Compound  System  Functional  Remark  Result
OH-terminated amorphous SiO2 (4.1 OH nm⁻²)  Sn atom (in Br2Sn; bonded to 2 Br, and to 2 O of the surface) of the adsorbed product of the step O-H* + O-SnBr3* → (O)2SnBr2* + HBr (earlier: SnBr4 binds at O-H and loses Br as HBr), coverage 0.69 per nm²  PBEsol ΔSCF on r2SCAN+rVV10 geometries  its lab check passed, but had no case like this; one small patch, and a learned potential made the glass; the surface is metastable, as it has a lower form; its calibration, in a metal, may not carry over; the product may have lower forms  BE(Sn 3d5/2) relative to E_vac of the surface prior to adsorption (single-line experimental calibration) 494.03 eV
bare Ir(111) slab  Sn atom (bonded to Ir of the surface) of intact adsorbed SnCl4, coverage 0.98 per nm²  r2SCAN ΔSCF on r2SCAN+rVV10 geometries  its lab check passed, but had no case like this; partly dissociated, with a bond stretched by over 18%; its calibration, in a metal, may not carry over; at best metastable, as a reacted form is lower  BE(Sn 3d5/2) relative to the Fermi edge with single-line experimental calibration 485.23 eV
amorphous InGaZnO4 capped with amorphous Al2O3  added Sn atom (bonded to 6 O at 2.01 to 2.14 Å; 3.0 Å into the amorphous InGaZnO4 from the interface) at Sn on Ga's site with added F (charge 0; 2.8 Å into the amorphous InGaZnO4 from the interface) in a stack  HSE06 ΔSCF  atoms' shifts narrowly missed their lab check; one small model of the interface; includes a wider rearrangement of the stack  XPS binding energy of Sn 3d5/2 from the valence-band edge of amorphous InGaZnO4, with single-line calibration to experiment 484.08 eV
clean GaAs(110)  Sn atom (bonded to 3 N, and to As of the surface) of intact adsorbed Sn(NMe2)4, coverage 0.74 per nm²  PBEsol ΔSCF on r2SCAN+rVV10 geometries  its lab check passed, but had no case like this; partly dissociated, with a bond stretched by over 18%; its calibration, in a metal, may not carry over  BE(Sn 3d5/2) relative to E_vac of the surface prior to adsorption (single-line experimental calibration) 490.77 eV
hydroxylated rutile-phase SnO2(110) with 4.7 on-top OH and 4.7 bridging OH per square nanometre  surface Sn atom (bonded to 5 O, and to O of the adsorbate; 2.0 Å below the adsorbate-free surface's top heavy atom) beside the adsorbed product of the step OH* + CF3COOH → O2CCF3* + H2O, coverage 0.78 per nm²  PBEsol ΔSCF on r2SCAN+rVV10 geometries  its lab check passed, but had no case like this; its calibration, in a metal, may not carry over; the product may have lower forms  BE(Sn 3d5/2) relative to E_vac of the surface prior to adsorption (single-line experimental calibration) 492.05 eV
amorphous InGaZn4O7 capped with amorphous Al2O3  added Sn atom (bonded to 6 O at 2.02 to 2.29 Å; 7.0 Å into the amorphous InGaZn4O7 from the interface) at Sn on Zn's site with added H (charge +3; 6.2 Å into the amorphous InGaZn4O7 from the interface) in a stack  HSE06 ΔSCF  atoms' shifts narrowly missed their lab check; one small model of the interface; includes a wider rearrangement of the stack  XPS binding energy of Sn 3d5/2 from the valence-band edge of amorphous InGaZn4O7, with single-line calibration to experiment 484.99 eV